DFT results

With LC-ωPBE-D3(BJ)/SMD//B3LYP-D4, we obtain for the aqueous cleavage of the Si-O bond of Si(OH)2-O in the ring Si(OH)2O(SiH2O)2 (a cluster model of strained SiO2) by HF with H3O⁺ (with 3 extra water molecules treated explicitly, 1 mol L⁻¹ preassembled etchant, via an associative pathway) (remark: this method missed its lab check) a free energy of activation ΔG_act (25 °C, max. rise from reactants or any prior minimum) of 65.5 kJ mol⁻¹ and a common logarithm of the transition-state theory (TST) rate per bond per second with 1 molar pre-associated etchant at 25 °C of 1.3.
Calculations on a 0°-aligned H-MoTe2 bilayer undergoing interlayer slip from AbA BcB to AbA CaC (in-plane lattice strained +4% along both axes, site letters run upward, cations lowercase and anions uppercase) with optB86b-vdW (remark: not checked against measurements) yield an a (fixed at the monolayer value for the given strain) of 3.659 Å, a change in the electrostatic potential discontinuity, top-side minus bottom-side vacuum of 151.6 mV, a switchable 2D sheet polarization (half the size of the change in dipole per area normal to the plane) of 0.671 pC/m, a C11 (2D, monolayer) of 66.0 N/m and a C12 (2D, monolayer) of 16.3 N/m.
Calculations on the second activated complex formed when an aqueous OH⁻ ion cleaves the silicon–oxygen bond of the SiO2 model compound Si(OH)3-OSiH3 (no further explicit waters, etchant at 1 mol/L, associative path; at this point: Si-O breaks) with B3LYP-D4/C-PCM yield a d(Si–O) for the bond to the leaving group of 2.323 Å and an imaginary frequency magnitude of 185 cm-1.
With rev-vdW-DF2, we obtain for SiI2 adsorbate on Ru/Si-terminated RuSi(110) in the CsCl structure (remark: this method missed its lab check on binding energies; some starts fell apart, so it may be short-lived) a G_ads (harmonic), 10 Pa, 200 °C of -1.39 eV, a G_ads (harmonic), 10 Pa, 300 °C of -1.13 eV and a G_ads (harmonic), 10 Pa, 400 °C of -0.87 eV.
Calculations on the Σ17 (223)[1-10] symmetric tilt grain boundary in CsCl-type RhAl with RPBE (remark: not checked against measurements) yield a γ_GB of 1.391 J m-2.
Calculations on CNH(ads) → NH(ads) + C(ads) on Si-terminated Mo5Si3(110) with rev-vdW-DF2 yield a C-N separation at the saddle point for the dissociating bond of 1.71 Å, a transition-state imaginary-mode wavenumber with immobile slab atoms, sign dropped of 361 cm-1, a transition-state net Bader charge of the adsorbate of -1.76 e and a ΔZPE‡ (forward) of -0.04 eV.
Calculations on a Si dangling bond (backed by three N) with P in place of the Si near the interface of Si3N4 on the polar faces of GaN (1.0 Å deep in a-Si3N4 on N-face GaN (000-1), interface 2) with HSE (remark: one site in one model) yield a net magnetic moment (spin only) in charge state -2 of 0.00 Bohr magnetons, a nearest-neighbor distance of the P atom, to N, charge state -2 of 1.813 Å and an intrinsic atomic orbital charge, P atom, q = -2 of 0.18 e.
Calculations on a freestanding (100)-oriented nonpolar Pbcn HfO2 thin film with a thickness of 6 cation layers (H2O adsorbed on both surfaces at 2 per 30 Å² each, indexed to lattice parameters 4.9, 5.7 and 5.2 Å) with r2SCAN+rVV10 (remark: not checked against measurements) yield a surface stress component parallel to the 5.20 Å lattice vector (positive = tensile) of -1.74 N/m, a surface stress σ_s perpendicular to the 5.20 Å cell vector (negative if compressive) of -0.19 N/m and an absolute in-plane shear surface stress parallel to the 5.20 Å cell edge of 0.00 N/m.
Calculations on an O atom (bonded to 1 In and 3 Zn; 2.96 Å from the defect) at an O vacancy holding one H (charge +1; as H on metal; the missing O was bonded to 1 In, 1 Ga and 2 Zn; nearest metals Ga at 1.7 Å, Zn at 2.1 Å, In at 2.5 Å, Zn at 2.8 Å and Zn at 3.5 Å) in a-InGaZnO (In:Ga:Zn = 4:2:3) with LAK on r2SCAN geometries (remark: such values missed their lab check; a learned potential made the glass) yield a ¹⁷O NMR quadrupolar coupling parameter C_Q of 1.84 MHz.
Calculations on an O atom (neighbours Ga at 1.87 Å (which has 5 O), Ga at 1.88 Å (4 O), Ga at 1.94 Å (5 O); 2.79 Å from the defect) at an O vacancy holding one H (charge +1; as H on metal; the missing O was bonded to 3 Ga; nearest metals Ga at 1.8 Å, Ga at 2.0 Å, Ga at 2.3 Å, Ga at 3.1 Å and Ga at 3.2 Å) in a-Ga2O3 with r²SCAN (remark: such values missed their lab check; a learned potential made the glass) yield a ¹⁷O NMR quadrupolar coupling parameter C_Q of 5.80 MHz and an EFG asymmetry parameter η of 0.44.
Calculations on the reaction Si-H* + AlMe2(OiPr) → Si-AlMe(OiPr)* + CH4 (ligand exchange on a hydrogen-ended surface) on hydrogen-terminated Si(111) surface with one H atom bonded to each topmost Si (lateral cell size 1.15 nm²) with HSE06-D3(BJ)//r2SCAN+rVV10 with a CCSD(T) cluster correction (remark: not checked against measurements) yield a reactant adsorption energy (negative if bound) of -0.57 eV, a net energy change from isolated reactants to isolated products of -0.76 eV, a reaction energy ΔE from non-interacting reactants to adsorbed products, desorption not included of -0.93 eV and an energy cost of releasing the product molecule from the surface into the gas phase of 0.16 eV.
Calculations on a pair of neutral Hf and Au atoms in vacuum (b = 0 trajectory on the lowest electronic state found, as a function of relative translational energy) with scalar-relativistic LDA (remark: not checked against measurements; lacks spin-orbit coupling, which matters here) yield a r_min(E = 1 eV) of 1.876 Å, a r_min(E = 3 eV) of 1.812 Å, a r_min(E = 10 eV) of 1.669 Å, a r_min(E = 30 eV) of 1.474 Å and a r_min(E = 100 eV) of 1.224 Å.
Calculations on the surface reaction CH2CN(ads) + O(ads) → CHCN(ads) + OH(ads) on W(110) with rev-vdW-DF2 yield a C-H separation at the saddle point for the dissociating bond of 1.61 Å, a d_TS(H-O), forming bond of 1.10 Å, a transition-state imaginary-mode wavenumber with immobile slab atoms, sign dropped of 536 cm-1, a transition-state net Bader charge of the adsorbate of -2.28 e and a ΔZPE‡ (forward) of -0.13 eV.
Calculations on a hydroxyl's O at interstitial H (charge +1) in a-InGaZnO (In:Ga:Zn = 1:2:1) with r²SCAN (remark: such values missed their lab check; a learned potential made the glass; some sites include a lasting rearrangement of the glass) yield a ¹⁷O C_Q magnitude (mean of 15 sites) of 6.05 MHz, a 15-site minimum of the magnitude of C_Q = eQV_zz/h for O-17 of 4.88 MHz, a maximum magnitude of the ¹⁷O quadrupolar coupling constant C_Q over 15 sites of 7.51 MHz and a 1σ dispersion in the magnitude of C_Q (e²qQ/h) for ¹⁷O over 15 sites of 0.74 MHz.
With r2SCAN ΔSCF on r2SCAN+rVV10 geometries, we obtain for a surface Zn atom (bonded to 3 O, and to O of the adsorbate; 1.6 Å below the adsorbate-free surface's top heavy atom) beside reacted acetic acid (split into C2H3O2 (on In and Zn) and H (on O)) on clean amorphous InGaZnO4 surface (surface concentration Γ = 0.86 nm⁻²) (remark: its lab check passed, but had no case like this; one small patch, and a learned potential made the glass; other products may be lower) a Zn 2p3/2 binding energy shift relative to the substrate peak of 0.54 eV, an initial-state component of the Zn 2p3/2 binding energy shift with respect to the substrate line of 0.29 eV and a final-state term of ΔE_B(Zn 2p3/2) relative to the substrate peak of 0.25 eV.
Calculations on the dissociation step *N2 → 2 *N on the (110) facet of IrAl terminated by both Al and Ir with RPBE//rev-vdW-DF2 (remark: not checked against measurements) yield a reaction energy with each species adsorbed separately of 1.41 eV.
Calculations on the reaction SiF2(GeH3)2 + H2O2 → SiF2(GeH3)(OGeH3) + H2O in aqueous solution (in pure water, 1 M undissociated molecules, continuum solvation only) with ωB97M-V/C-PCM//B3LYP-D4 (remark: checked against only a few measurements) yield a ΔG at 25 °C of -474.6 kJ mol⁻¹.
With r²SCAN, we obtain for a vacancy of O next to interstitial H in Cu2O in Pn-3m (charge +1, D2d but nearly Td symmetry, local vibrational mode: the highest of 2, 2-fold degenerate) (remark: the H fills the vacancy) an ω_harm of 1318 cm-1, a harmonic mode frequency ω (72-site supercell, Brillouin zone sampled at one point) of 1289 cm-1 and a harmonic wavenumber with deuterium substituted for the hydrogen atom of the defect of 939 cm-1.
With r²SCAN, we obtain for an As dopant on a N site (AsN) in ordered Ga0.125Al0.875N in Cm (ordered alloy, substitution at a 2a site surrounded by 3 aluminum and 1 gallium atoms, on average 1.91 Å away) a d_NN(As–N) at q = +6 of 1.88 Å, an off-center distance of the As dopant, charge state +6 of 1.55 Å, a d_NN(As–Al) at q = +2 of 2.28 Å, an off-center distance of the As dopant, charge state +2 of 0.08 Å, a d_NN(As–Al) at q = +1 of 2.25 Å and an off-center distance of the As dopant, charge state +1 of 0.10 Å.
With r2SCAN+rVV10, we obtain for a Ga atom (bonded to 3 C, and to O of the surface) of intact adsorbed GaMe3 on Mo(110)-(2×1) with 0.5 ML of O in threefold hollow sites (surface concentration Γ = 0.89 nm⁻²) (remark: at best metastable, as a reacted form is lower) a min. Ga-C bond distance of 1.95 Å, a max. Ga-C bond distance of 2.14 Å, a Ga–O bond length to the surface of 2.04 Å and a z coordinate relative to the highest non-hydrogen atom of the slab without adsorbate of 1.8 Å.
Calculations on the gas-phase dissociative electron attachment e⁻ + TiCl3(OtBu) → TiCl2(OtBu) + Cl⁻ with r2SCAN-D4//ωB97X-D3(BJ) (remark: not checked against measurements) yield a thermodynamic threshold energy at 0 K of 0.75 eV.
With optB88-vdW//rev-vdW-DF2, we obtain for ring fragment cyclo[C(CCH3)CHCHCHCH] adsorbed on the Si-terminated CoSi2(111) facet (remark: the same calculation in rev-vdW-DF2 missed its lab check) a formation energy (reference species: CH4(g), H2(g)) of 7.42 eV.
With CCSD(T)//ωB97X-D3(BJ), we obtain for dissociative electron ionisation of an isolated SnH(NH2)2 molecule into SnH(NH2)⁺, neutral NH2 and 2 outgoing electrons (remark: not checked against measurements) a thermodynamic threshold energy at 0 K of 10.09 eV.
With rev-vdW-DF2, we obtain for the reaction TiBr4(g) + 8 SiH3Cl(g) → TiSi2(s) + 2 SiBr2(g) + 4 SiCl2(g) + 12 H2(g) (remark: this method missed its lab check, putting depositions too far uphill) a reaction energy from total electronic energies of 7.62 eV, a Gibbs free energy of reaction at 200 °C and 1 bar partial pressure of each gas of 1.73 eV, a Gibbs free energy of reaction at 300 °C and 1 bar partial pressure of each gas of 0.64 eV and a Gibbs free energy of reaction at 400 °C and 1 bar partial pressure of each gas of -0.46 eV.